Simulation summary

Crystal  Symmetry  Case  Method  Result
rhombohedral AlGaSc2O6  R3, rhombohedral  -  DFT-PBEsol  length of lattice vector a 5.103 Å; cell length c 13.74 Å; crystallographic density D_x 4.544 g/cm3; ⟨d_NN⟩ 1.945 Å; shortest Al–neighbor distance in the first coordination shell 1.896 Å; maximum distance from Al to its first-shell neighbors 1.978 Å
monoclinic Zn4MgO5  C2/m, monoclinic  uniaxial strain ∥ [001]: +0.75%  DFT (r2SCAN)  length of lattice vector a 9.981 Å; cell parameter along the b axis 3.006 Å; cell length c 7.425 Å; crystallographic density D_x 6.282 g/cm3; ⟨d_NN⟩ 2.118 Å; shortest O–neighbor distance in the first coordination shell 2.108 Å